First-principles data

W (tungsten) in Im-3m, no. 229, strained along the (110) plane normal, no lateral cell relaxation by r²SCAN (remark: past the first instability in r2SCAN) -> interatomic distance for the most elongated W–W neighbor pair under 24% tensile strain 3.197 Å, interatomic distance for the most elongated W–W neighbor pair under 27% tensile strain 3.255 Å, interatomic distance for the most elongated W–W neighbor pair under 30% tensile strain 3.314 Å, interatomic distance for the most elongated W–W neighbor pair under 33% tensile strain 3.373 Å